At the scalar-relativistic r²SCAN level, an isolated Sr⁰–Hf⁰ atom pair (lowest electronic state found, the interaction energy over the bare nuclei's repulsion) (remark: not checked against measurements; lacks spin-orbit coupling, which matters here) shows a V(r)/[Z₁Z₂e²/(4πε₀r)] at a separation of 1.1 Å of 0.00401, a V(r)/[Z₁Z₂e²/(4πε₀r)] at a separation of 1.2 Å of 0.00289, a V(r)/[Z₁Z₂e²/(4πε₀r)] at a separation of 1.3 Å of 0.00208, a V(r)/[Z₁Z₂e²/(4πε₀r)] at a separation of 1.4 Å of 0.00149, a V(r)/[Z₁Z₂e²/(4πε₀r)] at a separation of 1.5 Å of 0.00108 and a V(r)/[Z₁Z₂e²/(4πε₀r)] at a separation of 1.6 Å of 0.000772.